| Formula | Symmetry | Method | Remark | Result |
|---|---|---|---|---|
| AgMoPO₄F₂ | P1̄ | r2SCAN+rVV10 | the magnetic order is undecided | largest atomic moment 0.63 μB; magnetisation 0.00 T; size of the spin polarisation at Fermi level 0.00 %; lead of parallel spins over the best other order -1 meV per magnetic atom |
| BaV3NS4 | P21 | DFT-HSE06 | the magnetic order is undecided | largest atomic moment 1.59 μB; magnetisation 0.00 T |
| La₂FeS₄ | P2/c | r2SCAN+rVV10 | - | largest atomic moment 3.27 μB; magnetisation 0.00 T; lead of parallel spins over the best other order -1 meV per magnetic atom |
| Bi4Co3IO14 | Cm | r2SCAN+U | - | largest atomic moment 2.00 μB; magnetisation 0.08 T; lead of parallel spins over the best other order -16 meV per magnetic atom |